Simulation summary

1. Li₃PaI₇ (Cm, #8): r2SCAN+rVV10 sizes of spin moments (with spin-orbit coupling, Pa) 0.95 μB
2. Hf₃V₄Fe₂ (P-1, #2): DFT (r2SCAN) sizes of spin moments (with spin-orbit coupling, Hf) 0.11 μB, net spin moment (with spin-orbit coupling) 0.23 μB per formula unit
3. CrAm₂O₄ (I4/mmm, #139): r2SCAN+U sizes of spin moments (with spin-orbit coupling, Cr) 2.29 μB, sizes of spin moments (with spin-orbit coupling, Am) 5.51 μB
4. PbV₂(P₂O₇)₂ (P-1, #2): r2SCAN+U sizes of spin moments (with spin-orbit coupling, V) 1.54 μB, net spin moment (with spin-orbit coupling) 4.00 μB per formula unit
5. HfAu₂Zn (P4/mmm, #123): DFT (r2SCAN) sizes of spin moments (with spin-orbit coupling, Hf) 0.36 μB, net spin moment (with spin-orbit coupling) 0.61 μB per formula unit
6. PaNpO₄ (P4/mmm, #123): DFT (r2SCAN) sizes of spin moments (with spin-orbit coupling, Pa) 0.22 μB, sizes of spin moments (with spin-orbit coupling, Np) 3.05 μB, net spin moment (with spin-orbit coupling) 3.78 μB per formula unit
7. chromium antimony triselenide (Pnma, #62): r2SCAN+rVV10 sizes of spin moments (with spin-orbit coupling, Cr) 2.91 μB, net spin moment (with spin-orbit coupling) 3.00 μB per formula unit
8. Am2VO4 (I4/mmm): r2SCAN+U sizes of spin moments (with spin-orbit coupling, Am) 5.45 μB, sizes of spin moments (with spin-orbit coupling, V) 1.43 μB
9. Fr3Mn2Cl7 (I4/mmm): r2SCAN+U+rVV10 sizes of spin moments (with spin-orbit coupling, Mn) 4.47 μB
10. FrMnFeF₆ (Imma, #74): r2SCAN+U sizes of spin moments (with spin-orbit coupling, Mn) 4.18 μB, sizes of spin moments (with spin-orbit coupling, Fe) 4.05 μB
11. K₂InNpBr₈ (P2/m, #10): r2SCAN+rVV10 sizes of spin moments (with spin-orbit coupling, Np) 3.60 μB, net spin moment (with spin-orbit coupling) 3.88 μB per formula unit
12. AgPuF₅ (C2/c, #15): r2SCAN+U sizes of spin moments (with spin-orbit coupling, Pu) 3.33 μB, net spin moment (with spin-orbit coupling) 3.84 μB per formula unit
13. UVN₂ (Pnma, #62): DFT (r2SCAN) sizes of spin moments (with spin-orbit coupling, U) 0.91 μB, sizes of spin moments (with spin-orbit coupling, V) 0.59 μB
14. Ba₃NpF₁₀ (Cmcm, #63): r2SCAN+U sizes of spin moments (with spin-orbit coupling, Np) 2.46 μB, net spin moment (with spin-orbit coupling) 2.87 μB per formula unit
15. Mn2Pd7Au2 (Imm2): DFT (r2SCAN) sizes of spin moments (with spin-orbit coupling, Mn) 4.10 μB
16. Hf₂CoZn (P4/mmm, #123): DFT (r2SCAN) sizes of spin moments (with spin-orbit coupling, Co) 1.55 μB
17. La6MnSb2 (P-62m): r2SCAN+rVV10 sizes of spin moments (with spin-orbit coupling, La) 0.37 μB, sizes of spin moments (with spin-orbit coupling, Mn) 4.06 μB, net spin moment (with spin-orbit coupling) 1.25 μB per formula unit
18. CoPd₄Pt₄ (I4/mmm, #139): DFT (r2SCAN) sizes of spin moments (with spin-orbit coupling, Co) 2.30 μB, sizes of spin moments (with spin-orbit coupling, Pd) 0.24 μB, sizes of spin moments (with spin-orbit coupling, Pt) 0.29 μB, net spin moment (with spin-orbit coupling) 4.23 μB per formula unit
19. Ca₂MnHfO₆ (P2₁/c, #14): r2SCAN+U sizes of spin moments (with spin-orbit coupling, Mn) 2.60 μB
20. HfVInC (P6₃mc, #186): DFT (r2SCAN) sizes of spin moments (with spin-orbit coupling, V) 0.70 μB
21. Y₂FeNpO₈ (Cmmm, #65): r2SCAN+U sizes of spin moments (with spin-orbit coupling, Fe) 3.88 μB
22. K₂PuF₇ (C2/c, #15): r2SCAN+U sizes of spin moments (with spin-orbit coupling, Pu) 2.56 μB, net spin moment (with spin-orbit coupling) 2.84 μB per formula unit
23. CsAcMnSe₃ (Cmcm, #63): r2SCAN+rVV10 sizes of spin moments (with spin-orbit coupling, Mn) 4.20 μB
24. CmZnAsO (P4/nmm, #129): DFT (r2SCAN) sizes of spin moments (with spin-orbit coupling, Cm) 6.17 μB
25. EuI₂·2H₂O (C2/c, #15): DFT (r2SCAN) sizes of spin moments (with spin-orbit coupling, Eu) 6.82 μB, net spin moment (with spin-orbit coupling) 6.98 μB per formula unit
26. Ca2ScPuO6 (P21/c): r2SCAN+U sizes of spin moments (with spin-orbit coupling, Pu) 2.58 μB, net spin moment (with spin-orbit coupling) 2.84 μB per formula unit
27. RbTlRhF₆ (P312, #149): DFT (r2SCAN) sizes of spin moments (with spin-orbit coupling, Rh) 0.36 μB
28. Eu₂Os₂Si₂B (C2/m, #12): DFT (r2SCAN) sizes of spin moments (with spin-orbit coupling, Eu) 6.57 μB
29. K₂AcRhO₅ (Immm, #71): DFT (r2SCAN) sizes of spin moments (with spin-orbit coupling, Rh) 0.88 μB
30. MnPt₅Ga (P4/mmm, #123): DFT (r2SCAN) sizes of spin moments (with spin-orbit coupling, Mn) 4.04 μB, net spin moment (with spin-orbit coupling) 4.19 μB per formula unit
31. GdCoOsSi2 (I-4m2): DFT (r2SCAN) sizes of spin moments (with spin-orbit coupling, Gd) 7.05 μB
32. Sr₈InSn₂ (C2/m, #12): DFT (r2SCAN) sizes of spin moments (with spin-orbit coupling, In) 0.20 μB, net spin moment (with spin-orbit coupling) 0.79 μB per formula unit